DFT results

| Compound | Case | Theory | Remark | Result |
|---|---|---|---|---|
| In and Gd co-doped wurtzite AlN (8.33% and 8.33% of cation sites, respectively) | fully relaxed, single Al40In4Gd4N48 SQS, single domain | hybrid DFT (HSE06) | not checked against measurements | piezoelectric modulus e33 1.49 C/m2; piezoelectric modulus e31 -0.60 C/m2; piezoelectric modulus e15 -0.37 C/m2; thin-film piezoelectric stress constant e31,f (clamped) -1.11 C/m2 |
| wurtzite ZnO with Ge on 2.08% of the cation sites and compensating vacancies on 2.08% of the cation sites | stress-free, one quasi-random Zn46GeO48 cell, single domain | DFT (r2SCAN) | not checked against measurements | piezoelectric modulus e33 1.24 C/m2; piezoelectric modulus e31 -0.64 C/m2; piezoelectric modulus e15 -0.49 C/m2; thin-film piezoelectric stress constant e31,f (clamped) -1.26 C/m2 |
| Li and Ta co-doped wurtzite GaN (16.7% and 16.7% of cation sites, respectively) | fully relaxed, single Ga32Li8Ta8N48 SQS, single domain | DFT-LDA | not checked against measurements; the gap is narrow, which makes responses unsure; functionals disagree widely | piezoelectric modulus e33 1.47 C/m2 |
| polar Pca2₁ phase of Hf0.5Zr0.5O2 with 18.8 cat.% Tb and compensating vacancies on 4.69% of O sites | σ = 0, Hf13Zr13Tb6O61 SQS (one configuration), monodomain, direction 1 = longest axis, direction 3 = +P defined from the fluorite structure | hybrid DFT (HSE06) | not checked against measurements; the polar phase is strongly distorted; a more distorted form of the stress-free polar phase is lower | piezoelectric modulus e33 -0.32 C/m2; piezoelectric modulus e31 -0.08 C/m2; piezoelectric modulus e32 -0.42 C/m2; piezoelectric modulus e15 0.01 C/m2; piezoelectric modulus e24 0.53 C/m2 |
| Zn,W-codoped polar orthorhombic ZrO2 (Pca2₁) with 6.25% Zn and 6.25% W on the cation sites | σ = 0, Zr28Zn2W2O64 SQS (one configuration), monodomain, direction 1 = longest axis, direction 3 = +P defined from the fluorite structure | r2SCAN+rVV10 | not checked against measurements | piezoelectric modulus e33 -1.80 C/m2; piezoelectric modulus e31 -2.41 C/m2; piezoelectric modulus e32 -2.09 C/m2; piezoelectric modulus e15 -0.32 C/m2; piezoelectric modulus e24 0.75 C/m2 |
| Ca,W-codoped polar orthorhombic Hf0.5Zr0.5O2 (Pca2₁) with 3.12% Ca and 3.12% W on the cation sites | σ = 0, Hf15Zr15CaWO64 SQS (one configuration), monodomain, direction 1 = longest axis, direction 3 = +P defined from the fluorite structure | r2SCAN+rVV10 | not checked against measurements | piezoelectric modulus e33 -1.60 C/m2; piezoelectric modulus e31 -2.00 C/m2; piezoelectric modulus e32 -1.71 C/m2; piezoelectric modulus e15 -0.29 C/m2; piezoelectric modulus e24 0.67 C/m2 |
| Sr,W-codoped polar orthorhombic Hf0.5Zr0.5O2 (Pca2₁) with 6.25% Sr and 6.25% W on the cation sites | σ = 0, Hf14Zr14Sr2W2O64 SQS (one configuration), monodomain, direction 1 = longest axis, direction 3 = +P defined from the fluorite structure | DFT (r2SCAN) | not checked against measurements | piezoelectric modulus e33 -1.81 C/m2; piezoelectric modulus e31 -2.92 C/m2; piezoelectric modulus e32 -1.97 C/m2; piezoelectric modulus e15 -0.40 C/m2; piezoelectric modulus e24 0.65 C/m2 |
| polar Pca2₁ phase of Hf0.75Zr0.25O2 with 12.5 cat.% Y and compensating vacancies on 3.12% of O sites | σ = 0, Hf21Zr7Y4O62 SQS (one configuration), monodomain, direction 1 = longest axis, direction 3 = +P defined from the fluorite structure | DFT-LDA | not checked against measurements | piezoelectric modulus e33 -0.81 C/m2; piezoelectric modulus e31 0.27 C/m2; piezoelectric modulus e32 -0.98 C/m2; piezoelectric modulus e15 0.28 C/m2; piezoelectric modulus e24 0.83 C/m2 |
| polar Pca2₁ phase of Hf0.75Zr0.25O2 with 6.25 cat.% Al and compensating vacancies on 1.56% of O sites | σ = 0, Hf23Zr7Al2O63 SQS (one configuration), monodomain, direction 1 = longest axis, direction 3 = +P defined from the fluorite structure | DFT-LDA | not checked against measurements | piezoelectric modulus e33 -1.44 C/m2; piezoelectric modulus e31 -1.33 C/m2; piezoelectric modulus e32 -1.59 C/m2; piezoelectric modulus e15 -0.27 C/m2; piezoelectric modulus e24 0.92 C/m2 |
| polar orthorhombic (Pca21) ZrO2 with Al on 3.12% of the cation sites and Cl on 1.56% of the anion sites | σ = 0, Zr31AlO63Cl SQS (one configuration), monodomain, direction 1 = longest axis, direction 3 = +P defined from the fluorite structure | r2SCAN+rVV10 | not checked against measurements | piezoelectric modulus e33 -1.82 C/m2; piezoelectric modulus e31 -2.04 C/m2; piezoelectric modulus e32 -2.08 C/m2; piezoelectric modulus e15 -0.33 C/m2; piezoelectric modulus e24 0.68 C/m2 |
| Sr,W-codoped polar orthorhombic Hf0.5Zr0.5O2 (Pca2₁) with 3.12% Sr and 3.12% W on the cation sites | σ = 0, Hf15Zr15SrWO64 SQS (one configuration), monodomain, direction 1 = longest axis, direction 3 = +P defined from the fluorite structure | DFT (PBEsol) | not checked against measurements | piezoelectric modulus e33 -1.56 C/m2; piezoelectric modulus e31 -2.05 C/m2; piezoelectric modulus e32 -1.65 C/m2; piezoelectric modulus e15 -0.29 C/m2; piezoelectric modulus e24 0.73 C/m2 |
| silicon-doped Hf0.25Zr0.75O2 in the polar Pca2_1 phase, Si on 3.12% of cation sites | σ = 0, Zr24Hf7SiO64 SQS (one configuration), monodomain, direction 1 = longest axis, direction 3 = +P defined from the fluorite structure | r2SCAN+rVV10 | not checked against measurements | piezoelectric modulus e33 -1.72 C/m2; piezoelectric modulus e31 -1.94 C/m2; piezoelectric modulus e32 -1.79 C/m2; piezoelectric modulus e15 -0.39 C/m2; piezoelectric modulus e24 1.26 C/m2 |
| polar orthorhombic (Pca21) HfO2 with Y on 12.5% of the cation sites and compensating vacancies on 3.12% of the O sites | (001) film at +2% biaxial strain, one quasi-random Hf28Y4O62 cell, single domain, axis 1 the long one and 3 along the polarization as counted from fluorite | DFT-LDA | not checked against measurements | piezoelectric modulus e33 -1.54 C/m2; piezoelectric modulus e31 -1.25 C/m2; piezoelectric modulus e32 -1.17 C/m2; piezoelectric modulus e15 -0.14 C/m2; piezoelectric modulus e24 0.53 C/m2 |
| polar Pca2₁ phase of ZrO2 with 6.25 cat.% Tm and compensating vacancies on 1.56% of O sites | σ = 0, Zr30Tm2O63 SQS (one configuration), monodomain, direction 1 = longest axis, direction 3 = +P defined from the fluorite structure | hybrid DFT (HSE06) | not checked against measurements | piezoelectric modulus e33 -1.18 C/m2; piezoelectric modulus e31 -1.56 C/m2; piezoelectric modulus e32 -1.62 C/m2; piezoelectric modulus e15 -0.24 C/m2; piezoelectric modulus e24 0.63 C/m2 |
| Sc,V-codoped polar orthorhombic HfO2 (Pca2₁) with 3.12% Sc and 3.12% V on the cation sites | σ = 0, Hf30ScVO64 SQS (one configuration), monodomain, direction 1 = longest axis, direction 3 = +P defined from the fluorite structure | DFT (PBEsol) | not checked against measurements | piezoelectric modulus e33 -1.48 C/m2; piezoelectric modulus e31 -2.36 C/m2; piezoelectric modulus e32 -1.76 C/m2; piezoelectric modulus e15 -0.35 C/m2; piezoelectric modulus e24 0.64 C/m2 |
| Sc,V-codoped polar orthorhombic Hf0.5Zr0.5O2 (Pca2₁) with 9.38% Sc and 9.38% V on the cation sites | σ = 0, Hf13Zr13Sc3V3O64 SQS (one configuration), monodomain, direction 1 = longest axis, direction 3 = +P defined from the fluorite structure | DFT (PBEsol) | not checked against measurements; functionals disagree widely | piezoelectric modulus e33 -1.28 C/m2 |
| ZrO2 in the polar orthorhombic Pca2_1 structure with Y replacing 3.12% and Gd replacing 3.12% of the cations, charge-balanced by vacancies on 1.56% of the O sites | σ = 0, Zr30YGdO63 SQS (one configuration), monodomain, direction 1 = longest axis, direction 3 = +P defined from the fluorite structure | DFT-LDA | not checked against measurements | piezoelectric modulus e33 -1.70 C/m2; piezoelectric modulus e31 -0.78 C/m2; piezoelectric modulus e32 -1.66 C/m2; piezoelectric modulus e15 -0.09 C/m2; piezoelectric modulus e24 0.76 C/m2 |
| polar orthorhombic (Pca21) HfO2 with La on 12.5% of the cation sites and compensating vacancies on 3.12% of the O sites, with the dopants filling adjacent cation planes in turn, normal to the polar phase's c axis | stress-free, Hf28La4O62 cell, single domain, axis 1 the long one and 3 along the polarization as counted from fluorite | DFT (PBEsol) | not checked against measurements; the polar phase is strongly distorted | piezoelectric modulus e33 -0.92 C/m2; piezoelectric modulus e31 -0.48 C/m2; piezoelectric modulus e32 -0.78 C/m2; piezoelectric modulus e15 -0.01 C/m2; piezoelectric modulus e24 0.47 C/m2 |